{"formula": "MoTa2(100) surface", "sg": "No. 12", "case": "film thickness 8.0 Å", "xc": "HSEsol", "electronic density of states near the Fermi level (within about 0.2 eV) [states/eV per atom]": 0.817}
{"formula": "SnPd5(110) surface", "sg": "No. 12", "case": "film thickness 10.8 Å", "xc": "r2SCAN meta-GGA", "electronic density of states near the Fermi level (within about 0.2 eV) [states/eV per atom]": 0.652}
{"formula": "La2Cu2O5", "sg": "Pbam", "case": "(010) surface, 20.8 Å film", "xc": "DFT-LDA", "electronic density of states near the Fermi level (within about 0.2 eV) [states/eV per atom]": 0.317}
{"formula": "Ti4TaN4", "sg": "I4/m", "case": "(100) surface, 10.0 Å film", "xc": "r2SCAN+D3(BJ)-ATM+SOC", "electronic density of states near the Fermi level (within about 0.2 eV) [states/eV per atom]": 0.491}
{"formula": "InFeHf2(110) surface", "sg": "No. 123", "case": "film thickness 10.7 Å", "xc": "WC", "electronic density of states near the Fermi level (within about 0.2 eV) [states/eV per atom]": 0.779}
{"formula": "Ga2Mg6N", "sg": "No. 225", "xc": "HSE06 hybrid DFT", "electronic density of states near the Fermi level (within about 0.2 eV) [states/eV per atom]": 0.379}
{"formula": "BaPd2Sb2", "sg": "P4/nmm", "xc": "DFT (PBEsol)", "electronic density of states near the Fermi level (within about 0.2 eV) [states/eV per atom]": 0.527}
{"formula": "AgMo3(010) surface", "sg": "No. 65", "case": "film thickness 8.7 Å", "xc": "r2SCAN meta-GGA", "electronic density of states near the Fermi level (within about 0.2 eV) [states/eV per atom]": 0.778}
{"formula": "Sn4NiPd(010) surface", "sg": "No. 14", "case": "film thickness 13.9 Å", "xc": "HSE03", "remark": "doubtful", "electronic density of states near the Fermi level (within about 0.2 eV) [states/eV per atom]": 0.288}
{"formula": "Ca6O5F", "sg": "C2/m", "case": "(010) surface, 10.1 Å film", "xc": "HISS", "electronic density of states near the Fermi level (within about 0.2 eV) [states/eV per atom]": 0.162}
{"formula": "CuAl6", "sg": "I4/mmm", "case": "(001) surface, 13.4 Å film", "xc": "r2SCAN meta-GGA", "remark": "doubtful: the k-mesh, or the interpolation on it, may be too coarse", "electronic density of states near the Fermi level (within about 0.2 eV) [states/eV per atom]": 0.455}
{"formula": "In2ZnBa5(010) surface", "sg": "No. 55", "case": "film thickness 14.1 Å", "xc": "r2SCAN+SOC", "electronic density of states near the Fermi level (within about 0.2 eV) [states/eV per atom]": 0.745}